DFT (r2SCAN) run on ditungsten nitride (W2N) (I4_1/amd), self-supporting film (orientation (001), thickness 1.18 nm), 18 atomic layers thick, W surface and N subsurface layers on each side, 0.14 Å apart before relaxation (remark: not checked against measurements) finished: E − E_bulk per atom at 0 K = 0.287 eV/atom, excess energy per unit nominal surface area at 0 K = 2.24 J/m^2
DFT (r2SCAN) run on platinum dialuminide (PtAl2) (Fm-3m), freestanding nanowire (growth direction [110], diameter 0.76 nm), 11-atom Al7Pt4 repeat unit (remark: not checked against measurements; magnetic here, unlike the bulk, perhaps spuriously) finished: energy per atom relative to the bulk crystal at 0 K (excess atoms referenced to Pt metal) = 0.793 eV/atom, excess energy normalised by nominal surface area (T = 0 K, extra atoms referred to platinum metal) = 1.41 J/m^2
RPBE on rescaled r²SCAN geometries run on Ta2N (P-3m1), free-standing 1.15 nm diameter [2-1-10] nanowire, 24 atoms per repeat, as Ta16N8 (remark: not checked against measurements) finished: E − E_bulk per atom at 0 K = 0.803 eV/atom, excess energy per unit nominal surface area at 0 K = 2.72 J/m^2
RPBE on rescaled r²SCAN geometries run on Al3Hf (I4/mmm), self-supporting film (orientation (101), thickness 1.16 nm), D0_22, 13-layer slab, both surfaces Al-terminated, cleavage plane 0.90 Å above the next Al plane (remark: not checked against measurements; partly reconstructed from the ideal cut) finished: energy per atom relative to the bulk crystal at 0 K (excess atoms referenced to Al metal) = 0.245 eV/atom, excess energy normalised by nominal surface area (T = 0 K, extra atoms referred to aluminum metal) = 1.31 J/m^2